r2SCAN gives CuSbF7 (Imma) a ΔH_f of -2.3 eV per atom.